DFT results

Calculations on InSc (space group P4/mmm) with r2SCAN+rVV10 yield a density of states within about 0.4 eV of the Fermi energy of 0.788 states/eV per atom.
Calculations on PbPdF$_6$ (11$\bar{2}$0) (space group R$\bar{3}$m) (slab thickness = 11.0 Å) with HSE12s yield a VBM depth below vacuum of 10.44 eV.